Calculated properties

crystal; symmetry; theory; net magnetic moment [μB per atom]
Sc2SbTe; #194; DFT (r2SCAN); 0.00
Tl2SeCl6; #225; HSEsol; 0.00
Ni2AcSi2; #15; DFT (r2SCAN); 0.00
BePt; #221; DFT (r2SCAN); 0.00
BiSn2Ba2; #71; r2SCAN+rVV10; 0.00
Cu2PtMg3; #164; DFT (r2SCAN); 0.00
Rh9Y2B6; #191; DFT (r2SCAN); 0.00
Pd4Sc3; #148; DFT (r2SCAN); 0.00